1. Bi2O(SeO3)(SeO4) (space group C2/c): HSE06+D3 theoretical minimum direct band gap 4.52 eV, theoretical band gap in the presence of spin-orbit coupling 3.77 eV, theoretical density 6.62 g/cm³, energy relative to the most stable decomposition products 56 meV per atom
2. MgGa2TeSe3 (space group P1): r2SCAN+rVV10 atomic volume 26.8 Å³ per atom